First-principles data

[r²SCAN with HSE06 band edges] pseudowollastonite-type YSiO2N (space group #15), C dopant on an O site (CO), at (0.16, 0.48, 0.7), Wyckoff 8f (remark: By its imaginary polar vibration the perfect crystal would distort at 0 K, and these numbers are for the undistorted form): charge-state transition level (4+/3+) referenced to the VBM = 1.40 eV, charge-state transition level (4+/3+) under the CBM = 4.37 eV, charge-state transition level (3+/2+) referenced to the VBM = 1.58 eV, charge-state transition level (3+/2+) under the CBM = 4.19 eV, charge-state transition level (2+/+) referenced to the VBM = 2.29 eV, charge-state transition level (2+/+) under the CBM = 3.48 eV